First-principles data

When a neutral Ba antisite on the As site (BaAs) in Ba<sub>2</sub>As (Fm-3m) (simulation box of 24 atoms) is calculated with DFT (PBEsol), the electronic DOS in a window of about ±0.4 eV centered on the Fermi energy is 0.901 states/eV per atom. We ran HSE06 hybrid DFT on a neutral Hf-on-V antisite (site 2 of 2) in HfV6Ga6 (Immm) (26-atom cell, from the pure elements) (remark: doubtful: it includes the strain energy of another functional's geometry) and found that its E<sub>form</sub> is 1.1 eV. We ran DFT-LDA on a (001)-oriented slab of La<sub>2</sub>Au<sub>4</sub>Ag<sub>3</sub> (thickness ≈ 7 Å, indices referred to the ordered cell, Cu substituted for the outermost Au) and found that its work function φ is 3.7 eV. When Mg<sub>4</sub>CdHgZn<sub>2</sub>Se<sub>8</sub> (Pm) is calculated with DFT (PBEsol), the average electron effective mass is 0.11 m₀. We ran DFT-LDA on Sr4Pt2Cd6Al5Ga3 (Fmm2) (remark: doubtful: it includes the strain energy of another functional's geometry) and found that its ΔE<sub>f</sub> is -0.4 eV atom⁻¹. We ran HISS on AgSnSb (P3m1) and found that its electronic DOS in a window of about ±0.4 eV centered on the Fermi energy is 0.344 states/eV per atom. When BaSrLa<sub>2</sub>CoTe<sub>2</sub>O<sub>12</sub> (R3) is calculated with r2SCAN meta-GGA, the magnetic moment is 0.2 μB/atom. We ran r2SCAN meta-GGA on SrSbO<sub>2</sub>Cl (P2<sub>1</sub>/m) and found that its directionally averaged hole effective mass (harmonic mean) is 1.400 m₀. We ran HSE06@PBE on the (100) surface plane of θ-aluminium oxide (11.5 Å thick film) and found that its calculated minimum direct band gap is 6.431 eV. Experiment gives bulk Al2O3 (corundum, R-3c) a band gap of 9.1 eV (300 K, normal-incidence specular reflectance). We ran HSE06 hybrid DFT on In substituting for Ca (site 2 of 2) in Ca2ZrSnN4 (P2/m) (1 in 8) and found that its calculated largest eigenvalue gap in the neighborhood of the Fermi level is 2.244 eV and its calculated energy separation between the highest filled and lowest empty states is 0.000 eV. We ran r2SCAN+D3(BJ) on a nanosheet of Ga<sub>2</sub>SeS (R3m) (3-layer stack) (remark: doubtful) and found that its electron affinity χ is 3.6 eV. When the (11-20) surface plane of CaHgBr<sub>2</sub> (R-3m) (6.2 Å thick film) is calculated with MS-PBEl (remark: doubtful: it includes the strain energy of another functional's geometry), the γ<sub>surf</sub> is 0.2 J/m². We ran r2SCAN meta-GGA on Li on the Cu site (LiCu) in ZrAuCu (P-6m2) (1 out of 12) and found that its electronic DOS in a window of about ±0.4 eV centered on the Fermi energy is 0.602 states/eV per atom. We ran r2SCAN meta-GGA on a neutral interstitial C atom (C<sub>i</sub>) in Ti<sub>2</sub>FeCoSb<sub>2</sub> (I-42d) (simulation box of 24 atoms) and found that its electronic DOS in a window of about ±0.4 eV centered on the Fermi energy is 0.258 states/eV per atom, its total spin moment m<sub>s</sub> of the cell is 0.000 μ_B and its maximum local spin moment is 0.272 μ_B. When Sn substituting for Ge in Ba2Mg6Ge3 (P31m) (1 in 9) is calculated with HSE06 hybrid DFT, the substitution energy E<sub>sub</sub> is 0.0 eV. We ran DFT (PBEsol) on Rb<sub>2</sub>ThAg<sub>2</sub>Se<sub>4</sub> (C2/m) and found that its ΔE<sub>f</sub> is -1.1 eV atom⁻¹. When Y<sub>6</sub>AsS<sub>5</sub> (C2/m) is calculated with r2SCAN+SOC, the ΔE<sub>f</sub> is -2.2 eV atom⁻¹. When the (001) surface of Li3Ba2TaN4 (C2/c) (19.2 Å film) is calculated with MACE-MPA-0 (machine-learned potential), the γ<sub>surf</sub> is 0.6 J/m². When Mo<sub>2</sub>PtAl<sub>9</sub> (R3) is calculated with r2SCAN+SOC, the electronic DOS in a window of about ±0.4 eV centered on the Fermi energy is 0.373 states/eV per atom. When the (001) surface of Sc2Se3 (Fddd) (5.7 Å film) is calculated with PET-MAD-S 1.6 (machine-learned potential), the γ<sub>surf</sub> is 0.6 J/m². When TiNiGa (P-62m) is calculated with r2SCAN meta-GGA, the ΔE<sub>f</sub> is -0.6 eV atom⁻¹. We ran BEEF-vdW on Cd<sub>4</sub>SnS<sub>3</sub>Te<sub>2</sub> (R3m) (remark: doubtful: it includes the strain energy of another functional's geometry) and found that its ΔE<sub>f</sub> is -0.4 eV atom⁻¹. When the (110) surface plane of Sr<sub>2</sub>RuH<sub>6</sub> (Fm-3m) (5.3 Å thick film) is calculated with DFT (PBEsol), the VBM depth below vacuum is 3.8 eV. We ran r2SCAN meta-GGA on the (110) surface plane of MgScNi (P4/mmm) (9.0 Å thick film) and found that its nearest-neighbor distance averaged over all atoms is 2.637 Å, its slab thickness between the outermost nuclei is 6.959 Å and its closest atom–atom distance is 2.447 Å.